* MoSn2 in P6222, (0001) surface, 12.3 Å film: SCAN WF 4.21 eV
* TiSnS4 in Imma, no. 74: MACE-MPA-0 (machine-learned potential) mean atomic volume 22.2 Å³/atom
* Ge3Si13 in R3m, no. 160, arsenic at the germanium position (site 3 of 3), 1 in 6: r²SCAN cell parameter a 7.752 Å, c 18.92 Å, average nearest-neighbor distance at the 4-coordinate dopant site 2.445 Å, ΔV/V (per-atom volumes) -0.205 %
* TaWS2Se2 in P-6m2, no. 187, neutral lithium at an interstitial site, 24-atom cell, from the pure elements: PBE+D3(BJ) ΔEf -1.70 eV